Calculated properties

Compound; Symmetry; System; Functional; Result
hafnium digermanide; Cmcm; -1% strain applied along the [001] axis; r²SCAN; lowest ω_opt(Γ) (< 0 if imaginary) 76.67 cm-1
S1 Se1 Zr3; Cmcm; -; PBEsol; lowest ω_opt(Γ) (< 0 if imaginary) 89.10 cm-1
Ca2BiSb2 (calcium bismuth antimonide); Immm; -; HSE06; lowest ω_opt(Γ) (< 0 if imaginary) 53.47 cm-1
Nb4Cu intermetallic; C2/m; -; HSE06; lowest ω_opt(Γ) (< 0 if imaginary) 81.53 cm-1
CuAl3 intermetallic; Pm-3n; -; SOGGA11; lowest ω_opt(Γ) (< 0 if imaginary) 58.94 cm-1
W5Mo4 intermetallic; I4/mmm; under biaxial strain of -2% in the (100) plane; r²SCAN; lowest ω_opt(Γ) (< 0 if imaginary) 124.7 cm-1
ZrTe2; P63mc; -; r2SCAN+D3(BJ); lowest ω_opt(Γ) (< 0 if imaginary) 18.05 cm-1
O3-LiMoO2; -; under 6 GPa pressure; PET-OMat-S (machine-learned potential); lowest ω_opt(Γ) (< 0 if imaginary) 276.9 cm-1
gallium orthoniobate; F-43m; uniaxial strain ∥ [110]: +1.5%, transverse dimensions constant; N12; "lowest ω_opt(Γ) (< 0 if imaginary) 76.71 cm-1; ⟨ε_∞⟩ 2.365; orientationally averaged refractive index in the long-wavelength limit 1.538"
L21 NbRu2Al; -; uniaxial strain ∥ [001]: +1.6%, transverse dimensions constant; SevenNet-0 (machine-learned potential); lowest ω_opt(Γ) (< 0 if imaginary) 14.44 cm-1
MoNi2Al intermetallic; P4/mmm; -; PBEsol; "lowest ω_opt(Γ) (< 0 if imaginary) 165.2 cm-1; phonon contribution to the basal-plane electrical resistivity at 300 K 16.48 μΩ cm; c-axis resistivity due to electron-phonon scattering at 300 K 26.88 μΩ cm; electron-phonon coupling parameter 0.512; electron mean free path at 300 K 4.697 nm"
PtGe2; Pnnm; -; HSE12s; lowest ω_opt(Γ) (< 0 if imaginary) 75.45 cm-1
CaCu2P2 (calcium copper phosphide); P-3m1; -; PBEsol; "lowest ω_opt(Γ) (< 0 if imaginary) 94.68 cm-1; phonon contribution to the basal-plane electrical resistivity at 300 K 19.51 μΩ cm; c-axis resistivity due to electron-phonon scattering at 300 K 43.47 μΩ cm; electron-phonon coupling parameter 0.486; electron mean free path at 300 K 5.377 nm"
copper monoxide; P4_2/mmc; -1.6% strain applied along the [100] axis; r²SCAN; lowest ω_opt(Γ) (< 0 if imaginary) 174.7 cm-1
F1 H3 K2 Mg1; Immm; under 4.5 GPa pressure; r2SCAN+D4; "lowest ω_opt(Γ) (< 0 if imaginary) 127.3 cm-1; ⟨ε_∞⟩ 2.694; orientationally averaged refractive index in the long-wavelength limit 1.641"
ordered Sn0.375Ge0.625; P-4m2; under biaxial strain of +0.75% in the (110) plane; PET-MAD-S 1.6 (machine-learned potential); lowest ω_opt(Γ) (< 0 if imaginary) 49.38 cm-1
LaNi2P2 (lanthanum nickel phosphide); I4/mmm; same cell size and shape as ZrNi2P2; r²SCAN; lowest ω_opt(Γ) (< 0 if imaginary) 179.7 cm-1
Hg2 Mg1 Se2 Te1; Cmc2_1; -; PET-OMat-S (machine-learned potential); "lowest ω_opt(Γ) (< 0 if imaginary) 11.46 cm-1; orientation-averaged phonon thermal conductivity at 300 K 0.481 W/m·K; isotopically pure lattice thermal conductivity κ_pure at 300 K, averaged over x, y and z 0.485 W/m·K"
ZrPtIn intermetallic; P6_3/mmc; -; PBEsol; lowest ω_opt(Γ) (< 0 if imaginary) 48.02 cm-1
CaAuSb (calcium gold antimonide); P6_3mc; -1.2% strain applied along the [1-100] axis; PBEsol; lowest ω_opt(Γ) (< 0 if imaginary) 51.29 cm-1
ordered Cd0.75Zn0.25Te; P-4m2; -; PBEsol; "lowest ω_opt(Γ) (< 0 if imaginary) 34.53 cm-1; orientation-averaged phonon thermal conductivity at 300 K 4.678 W/m·K; lattice thermal conductivity κ_⊥ (normal to c) at 300 K 4.905 W/m·K; lattice thermal conductivity κ_L along c at 300 K 4.223 W/m·K; isotopically pure lattice thermal conductivity κ_pure at 300 K, averaged over x, y and z 4.766 W/m·K"
cadmium metastannate; P2_1/m; -; PBEsol; lowest ω_opt(Γ) (< 0 if imaginary) 51.26 cm-1
In5PAs3Sb; R3m; -; PBEsol; "lowest ω_opt(Γ) (< 0 if imaginary) 27.02 cm-1; orientation-averaged phonon thermal conductivity at 300 K 9.785 W/m·K; lattice thermal conductivity κ_⊥ (normal to c) at 300 K 10.84 W/m·K; lattice thermal conductivity κ_L along c at 300 K 7.678 W/m·K; isotopically pure lattice thermal conductivity κ_pure at 300 K, averaged over x, y and z 9.806 W/m·K"
Mg2CoSn intermetallic; P6_3/mmc; -1% strain applied along the [11-20] axis; HSE06; lowest ω_opt(Γ) (< 0 if imaginary) 85.08 cm-1